{"formula": "ScCrS3", "sg": "R-3, rhombohedral", "xc": "DFT (LDA)", "maximum spin magnetic moment on a single atom [μ_B]": 2.644}
{"formula": "MgAl4O7", "sg": "C2/c, monoclinic", "xc": "r²SCAN+D4", "calculated largest gap near EF [eV]": 5.119, "calculated gap between the highest occupied and lowest unoccupied levels [eV]": 5.119}
{"formula": "Nb3N2", "sg": "R-3c, rhombohedral", "case": "neutral Va(N) center, 40-atom cell, Nb-rich", "xc": "hybrid DFT (HSE06)", "remark": "doubtful: it includes the strain energy of another functional's geometry", "defect formation energy [eV]": -0.3}
{"formula": "BaMg2Bi2", "sg": "I4/mmm, tetragonal", "case": "neutral Va(Mg) center, 45-atom cell, from the pure elements", "xc": "hybrid DFT (HSE06)", "remark": "doubtful: it includes the strain energy of another functional's geometry", "defect formation energy [eV]": 1.7}
{"formula": "KIO2F2", "sg": "Pca2_1, orthorhombic", "xc": "SevenNet-l3i5 (machine-learned potential)", "ΔEf [eV atom⁻¹]": -1.6, "experimental value": "formation enthalpy = -876.6 kJ/mol (single crystal, 298 K)"}
{"formula": "La2Au3AgAl4", "sg": "C222, orthorhombic", "case": "In(Al) center (site 2 of 3), 1 in 12", "xc": "PET-OMat-S (machine-learned potential)", "energy of substitution [eV]": 0.6}
{"formula": "Ta5Se8", "sg": "C2/m", "xc": "DFT-PBEsol", "mean density of states in a window of roughly ±0.4 eV centred on EF [states/eV per atom]": 0.556}
{"formula": "Hf2NiSi2(100)", "sg": "P4/mbm, tetragonal", "case": "12.3 Å film", "xc": "DFT-PBEsol", "mean density of states in a window of roughly ±0.2 eV centred on EF [states/eV per atom]": 0.449}